DFT results

We ran DFT-HSE06 on monoclinic AgLu17O32Sr6 (space group Pm, No. 6) and found that its crystal density is 8.86 g/cm3 and its decomposition energy (negative if stable) is 36 meV atom⁻¹.

We ran DFT-r2SCAN on SrTi2SnO6 (space group R3m) and found that its crystal density is 5.37 g/cm3, its decomposition energy (negative if stable) is 67 meV atom⁻¹ and its E_coh per atom is 6.09 eV atom⁻¹.

We ran r²SCAN+rVV10 on triclinic Cl6PdSe2 (space group P-1, No. 2) and found that its crystal density is 3.38 g/cm3, its decomposition energy (negative if stable) is 12 meV atom⁻¹ and its E_coh per atom is 2.50 eV atom⁻¹.

We ran r²SCAN+U on monoclinic H3O11V4 (space group Pc, No. 7) and found that its crystal density is 2.78 g/cm3 and its decomposition energy (negative if stable) is 44 meV atom⁻¹.

We ran DFT-PBE on hexagonal BeHfSi (space group P63/mmc, No. 194) and found that its crystal density is 8.43 g/cm3, its decomposition energy (negative if stable) is -85 meV atom⁻¹, its E_coh per atom is 5.55 eV atom⁻¹ and its electronic density of states at the Fermi level N(EF) is 0.13 per eV per atom.

We ran DFT-r2SCAN on LiCaZr2F11 (space group C2/m) and found that its crystal density is 3.40 g/cm3, its decomposition energy (negative if stable) is 38 meV atom⁻¹ and its E_coh per atom is 5.60 eV atom⁻¹.

We ran DFT-r2SCAN on tetragonal AlCs2F6V (space group I4/mmm, No. 139) and found that its crystal density is 4.41 g/cm3, its decomposition energy (negative if stable) is 164 meV atom⁻¹ and its E_coh per atom is 4.59 eV atom⁻¹.

When HfAuIn (space group P63/mmc) is calculated with DFT-r2SCAN, the crystal density is 13.71 g/cm3, the decomposition energy (negative if stable) is 147 meV atom⁻¹, the E_coh per atom is 4.43 eV atom⁻¹ and the electronic density of states at the Fermi level N(EF) is 0.69 per eV per atom.

We ran DFT-PBE on orthorhombic BaNa2Se4Ti (space group Fddd, No. 70) (nonmagnetic calculation) and found that its crystal density is 3.85 g/cm3 and its E_coh per atom is 3.87 eV atom⁻¹.

When LaRh2As2 (space group P4/nmm) is calculated with DFT-r2SCAN, the crystal density is 8.81 g/cm3, the decomposition energy (negative if stable) is -13 meV atom⁻¹, the E_coh per atom is 5.18 eV atom⁻¹ and the electronic density of states at the Fermi level N(EF) is 0.52 per eV per atom.

We ran DFT-r2SCAN on CaScBC2 (space group I4mm) (no spin) and found that its crystal density is 2.93 g/cm3 and its E_coh per atom is 5.89 eV atom⁻¹.

We ran r²SCAN+U+rVV10 on monoclinic Cl3LiV (space group C2/m, No. 12) and found that its crystal density is 2.63 g/cm3 and its decomposition energy (negative if stable) is 29 meV atom⁻¹.

We ran DFT-PBEsol on Sc2S3-type lutetium sesquiselenide and found that its crystal density is 7.49 g/cm3.

We ran DFT-r2SCAN on trigonal LiTe2Y (space group P-3m1, No. 164) and found that its crystal density is 5.03 g/cm3, its decomposition energy (negative if stable) is -30 meV atom⁻¹ and its E_coh per atom is 4.10 eV atom⁻¹.

We ran DFT-r2SCAN on monoclinic O12Pb2Th5 (space group C2/m, No. 12) and found that its crystal density is 9.39 g/cm3 and its E_coh per atom is 7.14 eV atom⁻¹.

We ran r²SCAN+U on monoclinic KNaNi2O4 (space group C2/m, No. 12) and found that its crystal density is 4.69 g/cm3.

When CsBi(SeO4)2 (space group P-3) is calculated with DFT-r2SCAN, the crystal density is 4.54 g/cm3, the decomposition energy (negative if stable) is 5 meV atom⁻¹ and the E_coh per atom is 3.67 eV atom⁻¹.

When anorpiment (arsenious sulfide) is calculated with r²SCAN+D4, the crystal density is 3.27 g/cm3 and the decomposition energy (negative if stable) is -23 meV atom⁻¹. As measured, As2S3 (orpiment, P21/c) has a density of 3.5 g/cm³ (specific gravity).

When Ho3Hg (space group P21/m) is calculated with DFT-r2SCAN, the crystal density is 10.29 g/cm3 and the electronic density of states at the Fermi level N(EF) is 0.98 per eV per atom.

We ran DFT-r2SCAN on LaLu2BiO6 (space group Pmc21) and found that its crystal density is 9.06 g/cm3, its decomposition energy (negative if stable) is 36 meV atom⁻¹ and its E_coh per atom is 6.36 eV atom⁻¹.

We ran r²SCAN+U on trigonal CrF6KLi2 (space group P-31m, No. 162) and found that its crystal density is 2.53 g/cm3 and its decomposition energy (negative if stable) is 50 meV atom⁻¹.

When MoTeSe (space group P-3m1) is calculated with r²SCAN+rVV10, the crystal density is 7.23 g/cm3 and the decomposition energy (negative if stable) is 30 meV atom⁻¹.

We ran DFT-r2SCAN on hexagonal Gd2Lu3Pb3 (space group P63/mcm, No. 193) and found that its crystal density is 10.65 g/cm3, its decomposition energy (negative if stable) is 21 meV atom⁻¹, its E_coh per atom is 4.30 eV atom⁻¹ and its electronic density of states at the Fermi level N(EF) is 0.42 per eV per atom.

When hexagonal Mg3N3Y (space group P63/mmc, No. 194) is calculated with DFT-r2SCAN, the crystal density is 3.68 g/cm3 and the E_coh per atom is 4.54 eV atom⁻¹.

When orthorhombic Cu9K2S8 (space group Immm, No. 71) is calculated with DFT-r2SCAN, the crystal density is 4.44 g/cm3, the decomposition energy (negative if stable) is 12 meV atom⁻¹, the E_coh per atom is 3.67 eV atom⁻¹ and the electronic density of states at the Fermi level N(EF) is 0.54 per eV per atom.

When rhombohedral C2Cr3Ga2Mn3 (space group R-3m, No. 166) is calculated with DFT-PBE, the crystal density is 7.01 g/cm3, the decomposition energy (negative if stable) is 70 meV atom⁻¹, the E_coh per atom is 4.55 eV atom⁻¹ and the electronic density of states at the Fermi level N(EF) is 0.92 per eV per atom.

When tetragonal Ge2InLi3 (space group I41/amd, No. 141) is calculated with DFT-r2SCAN, the crystal density is 4.55 g/cm3, the decomposition energy (negative if stable) is 85 meV atom⁻¹, the E_coh per atom is 2.75 eV atom⁻¹ and the electronic density of states at the Fermi level N(EF) is 0.25 per eV per atom.

We ran DFT-r2SCAN on LaFeSn (space group C2/m) (no spin) and found that its crystal density is 7.31 g/cm3, its E_coh per atom is 4.13 eV atom⁻¹ and its electronic density of states at the Fermi level N(EF) is 0.557 per eV per atom.

When orthorhombic As2CuLi5 (space group Pmmn, No. 59) is calculated with r²SCAN+rVV10, the crystal density is 3.40 g/cm3, the decomposition energy (negative if stable) is 14 meV atom⁻¹ and the E_coh per atom is 2.98 eV atom⁻¹.

When monoclinic dilithium cuprate (space group C2/c, No. 15) is calculated with DFT-r2SCAN, the crystal density is 4.19 g/cm3, the decomposition energy (negative if stable) is 111 meV atom⁻¹ and the E_coh per atom is 3.99 eV atom⁻¹. When Li2CuO2 (Immm) is measured, the density is 3.68 g/cm³ (single crystal, X-ray diffraction).

When BiAl2AsO6 (space group R3) is calculated with r²SCAN+rVV10, the crystal density is 5.54 g/cm3, the decomposition energy (negative if stable) is 42 meV atom⁻¹ and the E_coh per atom is 5.36 eV atom⁻¹.

When trigonal potassium hexafluoropalladate(IV) (space group P-3m1, No. 164) is calculated with r²SCAN+rVV10, the crystal density is 3.94 g/cm3 and the E_coh per atom is 3.66 eV atom⁻¹.